HSE12s run on Bi2Sb4Se3Te6 (Cm) finished: calculated Eg^dir = 0.416 eV, directionally averaged hole effective mass (harmonic mean) = 0.135 mₑ
DFT-HSE06 run on InYb3C (Pm-3m), Sn_In, 1 of 8 replaced finished: energy of substitution = -0.85 eV
DFT-PBEsol run on Cd3MgTe2Se2 (Cmm2) finished: bulk elastic modulus = 44 GPa
DFT-HSE06 run on Mg2Ge3O8 (P63mc) finished: calculated widest gap in the density of states around EF = 4.800 eV, calculated electronic gap between occupied and empty levels = 4.800 eV
PET-MAD-S 1.6 (machine-learned potential) run on Y8Ca (I4/mmm) finished: min. optical phonon freq. at Γ (imag. as negative) = 93.24 cm⁻¹
TM run on TiTaB3 (Cmcm) finished: electronic density of states near the Fermi level (within about 0.4 eV) = 0.180 states/eV per atom
TM run on BaAuSn, (11-20) film, about 12 Å thick finished: electronic density of states near the Fermi level (within about 0.2 eV) = 0.611 states/eV per atom
DFT-HSE06 run on Zr5TiN6 (P-3m1), neutral N vacancy (site 1 of 3), 36-atom cell, from the pure elements (remark: doubtful: it includes the strain energy of another functional's geometry) finished: formation enthalpy = 3.24 eV